DFT results

With r2SCAN+rVV10, we obtain for a gain peak (mostly the symmetric P-H stretch of PH2 bonded to Si) in the infrared difference spectrum (after less before, reacting groups only, field normal to the surface, 20 cm-1 line width) of the step PH3(g) → PH2* + H* (at an adatom and the nearest rest atom (bare Si and bare Si)) on clean Si(111)-2×2 with adatoms (in-plane cell area of 1.5 nm²) (remark: the product may have lower forms) a harmonic wavenumber of 2350 cm-1.
With DFT-PBEsol, we obtain for the band of the antisymmetric deformation of CH3 bonded to N (mixed with the umbrella of CH3 bonded to N; 8 modes per cell) at the reacting site after the step O-H* + SiMe2(NMe2)2 → O-SiMe(NMe2)2* + CH4 on (101) surface of α-cristobalite SiO2 with 4.9 Q³ silanols/nm² (in-plane cell area of 1.6 nm²) (remark: such values missed their lab check in r2SCAN+rVV10; the product may have lower forms) a harmonic wavenumber (intensity-weighted mean) of 1427 cm-1.